DFT results

Formula, Symmetry, Theory, Remark, Result
Mo3Ti5, "Pmm2, no. 25", r2SCAN+rVV10, -, "ratio of the second-largest to the largest principal plasma energy 0.89; solar absorptance α_s (flat surface) 37 %; T_vis (daylight, 10 nm thick film) 19 %; LSPR quality factor −ε′/ε″ (λ = 633 nm) 0.04; reflectivity R(λ = 633 nm) 58 %; difference in %R between polarizations (λ = 633 nm) 2 points"
GaHf3N, "Cmcm, no. 63", r2SCAN+rVV10, -, "ratio of the second-largest to the largest principal plasma energy 0.60; solar absorptance α_s (flat surface) 48 %; T_vis (daylight, 10 nm thick film) 27 %; LSPR quality factor −ε′/ε″ (λ = 1550 nm) 0.56; reflectivity R(λ = 1550 nm) 67 %; difference in %R between polarizations (λ = 1550 nm) 31 points"
ScCuGe, P-62m, r2SCAN meta-GGA, -, "ratio of the second-largest to the largest principal plasma energy 0.61; solar absorptance α_s (flat surface) 50 %; T_vis (daylight, 10 nm thick film) 24 %; LSPR quality factor −ε′/ε″ (λ = 633 nm) 0.00; reflectivity R(λ = 633 nm) 49 %; difference in %R between polarizations (λ = 633 nm) 1 points"
Sn4Au3Ba, "P4/mmm, no. 123", r2SCAN meta-GGA, -, "ratio of the second-largest to the largest principal plasma energy 1; solar absorptance α_s (flat surface) 34 %; T_vis (daylight, 200 nm thick film) 0.00 %; LSPR quality factor −ε′/ε″ (λ = 555 nm) 0.30; reflectivity R(λ = 555 nm) 59 %; difference in %R between polarizations (λ = 555 nm) 3 points"
Pt3Te2, "R32, no. 155", r2SCAN meta-GGA, -, "ratio of the second-largest to the largest principal plasma energy 1; solar absorptance α_s (flat surface) 44 %; T_vis (daylight, 10 nm thick film) 26 %; LSPR quality factor −ε′/ε″ (λ = 633 nm) 0.07; reflectivity R(λ = 633 nm) 56 %; difference in %R between polarizations (λ = 633 nm) 6 points"
Ti4Li3O8, "R-3m, no. 166", r2SCAN meta-GGA, "only rough, in a semimetal", ratio of the second-largest to the largest principal plasma energy 0.79
VTi2Te4, "C2/m, no. 12", r2SCAN+rVV10, "only rough, in a semimetal", ratio of the second-largest to the largest principal plasma energy 0.88
Zn2MgSb2, "P-3m1, no. 164", r2SCAN meta-GGA, -, "ratio of the second-largest to the largest principal plasma energy 1; solar absorptance α_s (flat surface) 54 %; T_vis (daylight, 10 nm thick film) 18 %; LSPR quality factor −ε′/ε″ (λ = 633 nm) 0.00; reflectivity R(λ = 633 nm) 48 %; difference in %R between polarizations (λ = 633 nm) 3 points"
Cu4SrSi, "Cmmm, no. 65", r2SCAN meta-GGA, -, "ratio of the second-largest to the largest principal plasma energy 0.94; solar absorptance α_s (flat surface) 32 %; T_vis (daylight, 10 nm thick film) 41 %; LSPR quality factor −ε′/ε″ (λ = 633 nm) 0.74; reflectivity R(λ = 633 nm) 64 %; difference in %R between polarizations (λ = 633 nm) 13 points"
Tc2Al, I4/mmm, r2SCAN meta-GGA, -, "ratio of the second-largest to the largest principal plasma energy 1; solar absorptance α_s (flat surface) 45 %; T_vis (daylight, 10 nm thick film) 14 %; LSPR quality factor −ε′/ε″ (λ = 350 nm) 0.26; reflectivity R(λ = 350 nm) 66 %; difference in %R between polarizations (λ = 350 nm) 8 points"
Mo3Al2GeSi3, I4mm, r2SCAN+rVV10, -, "ratio of the second-largest to the largest principal plasma energy 1; solar absorptance α_s (flat surface) 55 %; T_vis (daylight, 10 nm thick film) 30 %; LSPR quality factor −ε′/ε″ (λ = 633 nm) 0.00; reflectivity R(λ = 633 nm) 43 %; difference in %R between polarizations (λ = 633 nm) 10 points"
HfCu3Te4, "P-43m, no. 215", r2SCAN+rVV10, -, "ratio of the second-largest to the largest principal plasma energy 1; solar absorptance α_s (flat surface) 71 %; T_vis (daylight, 200 nm thick film) 27 %; LSPR quality factor −ε′/ε″ (λ = 555 nm) 0.00; reflectivity R(λ = 555 nm) 29 %; difference in %R between polarizations (λ = 555 nm) 0 points"
WNbSe4, "Pmmn, no. 59", r2SCAN meta-GGA, -, "ratio of the second-largest to the largest principal plasma energy 0.53; solar absorptance α_s (flat surface) 67 %; T_vis (daylight, 10 nm thick film) 43 %; LSPR quality factor −ε′/ε″ (λ = 633 nm) 0.00; reflectivity R(λ = 633 nm) 35 %; difference in %R between polarizations (λ = 633 nm) 12 points"
IrFe4, "I4/m, no. 87", r2SCAN+rVV10, -, "ratio of the second-largest to the largest principal plasma energy 0.97; solar absorptance α_s (flat surface) 39 %; T_vis (daylight, 10 nm thick film) 22 %; LSPR quality factor −ε′/ε″ (λ = 633 nm) 0.11; reflectivity R(λ = 633 nm) 57 %; difference in %R between polarizations (λ = 633 nm) 2 points"
Al3RuSc2, "P63/mmc, no. 194", r2SCAN meta-GGA, -, "ratio of the second-largest to the largest principal plasma energy 0.90; solar absorptance α_s (flat surface) 43 %; T_vis (daylight, 10 nm thick film) 22 %; LSPR quality factor −ε′/ε″ (λ = 633 nm) 0.03; reflectivity R(λ = 633 nm) 57 %; difference in %R between polarizations (λ = 633 nm) 5 points"
indium antimony telluride, "Immm, no. 71", r2SCAN+rVV10, -, "ratio of the second-largest to the largest principal plasma energy 0.93; solar absorptance α_s (flat surface) 41 %; T_vis (daylight, 200 nm thick film) 0.00 %; LSPR quality factor −ε′/ε″ (λ = 555 nm) 0.00; reflectivity R(λ = 555 nm) 57 %; difference in %R between polarizations (λ = 555 nm) 1 points"
ordered Zr0.5Ti0.5Zn, "Fm-3m, no. 225", r2SCAN meta-GGA, -, "ratio of the second-largest to the largest principal plasma energy 1; solar absorptance α_s (flat surface) 45 %; T_vis (daylight, 10 nm thick film) 19 %; LSPR quality factor −ε′/ε″ (λ = 300 nm) 0.00; reflectivity R(λ = 300 nm) 39 %; difference in %R between polarizations (λ = 300 nm) 1 points"
Y3Ge4, Cmcm, r2SCAN meta-GGA, -, "ratio of the second-largest to the largest principal plasma energy 0.94; solar absorptance α_s (flat surface) 47 %; T_vis (daylight, 10 nm thick film) 23.5 %; LSPR quality factor −ε′/ε″ (λ = 555 nm) 0.00; reflectivity R(λ = 555 nm) 49 %; difference in %R between polarizations (λ = 555 nm) 7 points"
Zr3Sc2N4, "P-3m1, no. 164", r2SCAN meta-GGA, -, "ratio of the second-largest to the largest principal plasma energy 1; solar absorptance α_s (flat surface) 49 %; T_vis (daylight, 200 nm thick film) 0.00 %; LSPR quality factor −ε′/ε″ (λ = 555 nm) 0.04; reflectivity R(λ = 555 nm) 36 %; difference in %R between polarizations (λ = 555 nm) 19 points"
SbTeSe4, P2/m, r2SCAN+rVV10, -, "ratio of the second-largest to the largest principal plasma energy 0.93; solar absorptance α_s (flat surface) 56 %; T_vis (daylight, 10 nm thick film) 19 %; LSPR quality factor −ε′/ε″ (λ = 633 nm) 0.00; reflectivity R(λ = 633 nm) 47 %; difference in %R between polarizations (λ = 633 nm) 6 points"
Ga2Rh2Ba, "I4/mmm, no. 139", r2SCAN meta-GGA, -, "ratio of the second-largest to the largest principal plasma energy 0.99; solar absorptance α_s (flat surface) 43 %; T_vis (daylight, 10 nm thick film) 31 %; LSPR quality factor −ε′/ε″ (λ = 633 nm) 0.24; reflectivity R(λ = 633 nm) 55 %; difference in %R between polarizations (λ = 633 nm) 22 points"
Ni8Ge2B3, "Pmmn, no. 59", r2SCAN+rVV10, -, "ratio of the second-largest to the largest principal plasma energy 0.91; solar absorptance α_s (flat surface) 43 %; T_vis (daylight, 10 nm thick film) 21 %; LSPR quality factor −ε′/ε″ (λ = 633 nm) 0.08; reflectivity R(λ = 633 nm) 59 %; difference in %R between polarizations (λ = 633 nm) 4 points"
ZrHf4C4, "P-1, no. 2", r2SCAN meta-GGA, -, "ratio of the second-largest to the largest principal plasma energy 0.84; solar absorptance α_s (flat surface) 52 %; T_vis (daylight, 10 nm thick film) 31 %; LSPR quality factor −ε′/ε″ (λ = 633 nm) 0.00; reflectivity R(λ = 633 nm) 43 %; difference in %R between polarizations (λ = 633 nm) 4 points"
Ti3Si4, "Cmcm, no. 63", r2SCAN meta-GGA, -, "ratio of the second-largest to the largest principal plasma energy 0.78; solar absorptance α_s (flat surface) 44 %; T_vis (daylight, 10 nm thick film) 23 %; LSPR quality factor −ε′/ε″ (λ = 633 nm) 0.00; reflectivity R(λ = 633 nm) 54 %; difference in %R between polarizations (λ = 633 nm) 5 points"
Sn2ZnTb, "P4/nmm, no. 129", r2SCAN meta-GGA, -, "ratio of the second-largest to the largest principal plasma energy 1; solar absorptance α_s (flat surface) 39 %; T_vis (daylight, 200 nm thick film) 0.00 %; LSPR quality factor −ε′/ε″ (λ = 555 nm) 0.00; reflectivity R(λ = 555 nm) 55 %; difference in %R between polarizations (λ = 555 nm) 5 points"
Sc4Zn3Ga, Im-3m, r2SCAN meta-GGA, -, "ratio of the second-largest to the largest principal plasma energy 1; solar absorptance α_s (flat surface) 48 %; T_vis (daylight, 10 nm thick film) 25 %; LSPR quality factor −ε′/ε″ (λ = 633 nm) 0.00; reflectivity R(λ = 633 nm) 54 %; difference in %R between polarizations (λ = 633 nm) 0 points"
Y2Ge3, "Immm, no. 71", r2SCAN meta-GGA, -, "ratio of the second-largest to the largest principal plasma energy 0.64; solar absorptance α_s (flat surface) 44 %; T_vis (daylight, 10 nm thick film) 20.1 %; LSPR quality factor −ε′/ε″ (λ = 555 nm) 0.00; reflectivity R(λ = 555 nm) 55 %; difference in %R between polarizations (λ = 555 nm) 21 points"
BiSc2Te, "P63/mmc, no. 194", r2SCAN+rVV10, -, "ratio of the second-largest to the largest principal plasma energy 1; solar absorptance α_s (flat surface) 60 %; T_vis (daylight, 10 nm thick film) 42 %; LSPR quality factor −ε′/ε″ (λ = 1064 nm) 0.00; reflectivity R(λ = 1064 nm) 40 %; difference in %R between polarizations (λ = 1064 nm) 4 points"
Co4VTi5, "P4/mmm, no. 123", r2SCAN meta-GGA, -, "ratio of the second-largest to the largest principal plasma energy 1; solar absorptance α_s (flat surface) 46 %; T_vis (daylight, 10 nm thick film) 20 %; LSPR quality factor −ε′/ε″ (λ = 633 nm) 0.00; reflectivity R(λ = 633 nm) 49 %; difference in %R between polarizations (λ = 633 nm) 1 points"
W4Ta, "R-3m, no. 166", r2SCAN meta-GGA, -, "ratio of the second-largest to the largest principal plasma energy 1; solar absorptance α_s (flat surface) 38 %; T_vis (daylight, 200 nm thick film) 0.00 %; LSPR quality factor −ε′/ε″ (λ = 555 nm) 0.00; reflectivity R(λ = 555 nm) 54 %; difference in %R between polarizations (λ = 555 nm) 1 points"
Ta2ZrN4, "C2/m, no. 12", r2SCAN meta-GGA, -, "ratio of the second-largest to the largest principal plasma energy 0.98; solar absorptance α_s (flat surface) 49 %; T_vis (daylight, 10 nm thick film) 63 %; LSPR quality factor −ε′/ε″ (λ = 633 nm) 0.51; reflectivity R(λ = 633 nm) 46 %; difference in %R between polarizations (λ = 633 nm) 43 points"
Ti4Fe, I4/m, r2SCAN+rVV10, -, "ratio of the second-largest to the largest principal plasma energy 0.66; solar absorptance α_s (flat surface) 42 %; T_vis (daylight, 10 nm thick film) 20 %; LSPR quality factor −ε′/ε″ (λ = 633 nm) 0.00; reflectivity R(λ = 633 nm) 56 %; difference in %R between polarizations (λ = 633 nm) 2 points"